Calculations on a neutral N vacancy (site 3 of 5) in Ta3W5C3N5 (space group Pm) (32-atom cell) with HISS yield a density of states within about 0.4 eV of the Fermi energy of 0.269 states/eV per atom.
Calculations on TiWSi (space group Pnma) with r2SCAN+SOC yield a density of states within about 0.4 eV of the Fermi energy of 0.431 states/eV per atom.
Calculations on TaNbMoP3 (space group Cm) with DFT (r2SCAN) yield a cell parameter a of 8.685 Å, a b-axis length of 3.296 Å, a cell parameter along the c axis of 6.588 Å, a mass density of 8.318 g cm⁻³, an average nearest-neighbour interatomic distance of 2.492 Å and a lattice parameter β (conventional cell) of 101.5 °.
With DFT (r2SCAN), we obtain for Au3In5Sn (space group Imm2) a density of states within about 0.2 eV of the Fermi energy of 0.322 states/eV per atom.
Calculations on the (101) surface plane of V2Mn3Al (space group P4/mmm) (8.2 Å film) with r2SCAN+rVV10 (remark: doubtful: it includes the strain energy of another functional's geometry) yield a specific surface energy of 3.2 J/m².
With DFT (r2SCAN), we obtain for Zr3Pt2PdZn3 (space group P-62m) a cell parameter a of 7.179 Å, a cell parameter along the c axis of 3.495 Å, a mass density of 10.29 g cm⁻³, an average nearest-neighbour interatomic distance of 2.674 Å and a minimum interatomic distance of 2.578 Å.
With optB88-vdW, we obtain for the (11-20) surface plane of TiVN (space group P3m1) (7.2 Å film) (remark: doubtful: it includes the strain energy of another functional's geometry) a specific surface energy of 3.1 J/m².
With DFT (r2SCAN), we obtain for the (010) surface plane of CsHgBrI2 (space group P21/m) (10.1 Å film) a specific surface energy of 0.1 J/m².
Calculations on the (10-10) surface plane of Mg3Y3Cu2Ga (space group P-62m) (12.9 Å film) with DFT-PBEsol yield a specific surface energy of 1.3 J/m².
With DFT (r2SCAN), we obtain for La4O (space group Pm-3m) an E_form of -1.2 eV/atom.
Calculations on La3YBiSb3 (space group Amm2) with DFT-PBEsol yield a density of states within about 0.4 eV of the Fermi energy of 0.201 states/eV per atom and an E_mix (ref. La3YSb4 and La3YBi4, both Cmmm) of -0.033 meV/atom.
Calculations on substitutional Tl on the Sn site in a sheet of SnPS3 (25% Tl) with DFT-PBEsol (remark: doubtful) yield a work function of 5.5 eV.